Computed values

[AMSET (on r2SCAN's bands)] ordered Mg0.25Cd0.75S (No. 121), light: 450, lifetime: 1, gap: HSE06, bands: semilocal: electron mobility (μe) of the cell's absorber = 175.5 cm2/V·s, hole mobility (μh) of the cell's absorber = 11.3 cm2/V·s
[PET-OMat, harmonic, on a structure that the potential relaxed and DFT didn't] Mg2CrBi (No. 99): MLIP-predicted lowest ω_opt(Γ) (< 0 if imaginary) = -4 cm^-1, highest Γ-point phonon frequency without LO-TO splitting (machine-learning potential) = 326 cm^-1, MLIP-predicted frequency of the softest cell-doubling mode (negative for an unstable mode) = -70 cm^-1, most negative phonon frequency (MLIP, 0 if no imaginary modes) = -70 cm^-1, MLIP maximum phonon frequency = 326 cm^-1
[r2SCAN+U] CoV2O5 (No. 15): heat of formation = -2.1 eV atom⁻¹
[a learned potential, on a structure that the potential relaxed and DFT didn't] BaZnSbTe4 (No. 12): volume after relaxation with a machine-learning interatomic potential instead of DFT = 38.97 Å3/atom, MLIP formation energy (MLIP-relaxed structure, no DFT relaxation) = -0.666 eV atom⁻¹, MLIP energy above competing phases (MLIP-relaxed structure, no DFT relaxation) = 159 meV/atom